Q: What does HISS give for molybdenum at an interstitial site (Mo<sub>i</sub>) in monoclinic hafnium oxide (#14) (spin magnetic moments of 0 and 1 μB in charge states +6 and +5, respectively) (remark: an unsure charge correction; the host also self-traps holes; such values missed their lab check)?
A: The vertical photoionization energy for hole emission from charge state +6 is 1.51 eV.